Simulation summary

Formula & Symmetry & Method & Distance between nearest copper atoms [Å] & Ca–Cu nearest-neighbor distance [Å] & Sr–Cu nearest-neighbor distance [Å] \\
\hline
SrCa3Cu2 & C2/m & r²SCAN & 2.47 & 2.94 & 3.14 \\